Calculated properties

We ran PET-OMat-S (machine-learned potential) on IrCu3 [C2/m] and found that its B0 is 182 GPa.